Computed values

We ran r2SCAN on K$_{2}$RuNb$_{3}$O$_{11}$ (potassium ruthenium niobium oxide) (space group P1, no. 1) and found that its volume is 12.4 Å³/atom.